According to PBEsol, perovskite SrTiO3 ((110) film clamped to the lattice of LaNiO3, space group Imm2, pseudocubic axes a ≤ b, single domain at 0 K and fixed strain) (remark: the same calculation in r2SCAN+rVV10 missed its lab check; functionals disagree on whether it's polar; seems to include a switch that may be irreversible; the cell is polar, so this may be a frozen ferroelectric's response; omits the quantum motion that keeps real SrTiO3 non-polar) has a permittivity between fields of ±1 MV/cm (normal to the film) of 270, a polarization induced by 1 MV/cm (normal to the film, in the stiffer sense) of 11.40 μC/cm² and an energy density stored at 1 MV/cm (normal to the film, in the stiffer sense) of 4.58 J/cm³.

According to PBEsol, a rutile cell of 8 TiO2 formula units with 2 Ti replaced with Ga and 1 O atom removed (lowest arrangement found, (001) film at -2% biaxial strain, space group P1, the ideal rutile cell's axes a ≤ b, single domain at 0 K and fixed strain) (remark: the same calculation in r2SCAN+rVV10 missed its lab check; functionals disagree on whether it's polar; the cell is polar, so this may be a frozen ferroelectric's response; undoped rutile TiO2 comes out much too soft) has a permittivity between fields of ±1 MV/cm (normal to the film) of 58.4, a polarization induced by 1 MV/cm (normal to the film, in the stiffer sense) of 4.99 μC/cm² and an energy density stored at 1 MV/cm (normal to the film, in the stiffer sense) of 2.47 J/cm³.

At the r²SCAN+rVV10 with PBEsol's Born charges and ε∞ level, a rutile cell of 16 TiO2 formula units with 2 Ti replaced with Al and 1 O atom removed (lowest arrangement found, (101) film strained 50% of the way to the lattice of SnO2, space group P1, the ideal rutile cell's axes, single domain at 0 K and fixed strain) (remark: this method missed its lab check; the rutile cell can't hold a distortion that may lower it; for one orientation of the dopants; seems to include a switch that may be irreversible; the cell is polar, so this may be a frozen ferroelectric's response; undoped rutile TiO2 comes out much too soft) shows a permittivity between fields of ±1 MV/cm (normal to the film) of 211, a polarization induced by 1 MV/cm (normal to the film, in the stiffer sense) of 9.50 μC/cm² and an energy density stored at 1 MV/cm (normal to the film, in the stiffer sense) of 4.37 J/cm³.

At the r²SCAN+rVV10 with PBEsol's Born charges and ε∞ level, Be-doped rock-salt MgO (1 Be replacing Mg in 16 formula units) ((001) film clamped to the lattice of VN, space group Cm, pseudocubic axes a ≤ b, single domain at 0 K and fixed strain) (remark: not checked against measurements; r2SCAN+rVV10 misses the rise in permittivity seen in real (Be,Mg)O films) shows a permittivity between fields of ±1 MV/cm (normal to the film) of 11.7, a polarization induced by 1 MV/cm (normal to the film) of 0.95 μC/cm² and an energy density stored at 1 MV/cm (normal to the film) of 0.47 J/cm³.